gas-phase dissociation GaH2(NEt2) → GaH2 + NEt2 by ωB97M-V//ωB97X-D3(BJ) (remark: not checked against measurements) -> BDE at 0 K 3.35 eV
the reaction SiF3I* → SiF2I* + F* on Ru/Si-terminated CsCl-type RuSi(110) by rev-vdW-DF2 (remark: this method missed its lab check; only an estimate, as no saddle converged) -> energy barrier for the surface reaction from the adsorbed initial state 1.00 eV, ETS relative to the gas-phase reactant 0.47 eV